At the r²SCAN level, Ba2Pt4CuSb3 in No. 115 shows a net spin moment of 0.00 Bohr magnetons per atom.